compound; case; theory; length of the new H-Zr bond in the product [Å]
hydroxylated monoclinic ZrO2(-111), with 4.5 bridging OH per nm²; "reaction C2H5O* + H2 → EtOH + H* at a full inhibitor layer of ethanol (bound by EtOH + OH* → C2H5O* + H2O; 4.5 per nm²), 1.33 nm² cell"; r2SCAN+rVV10; 2.11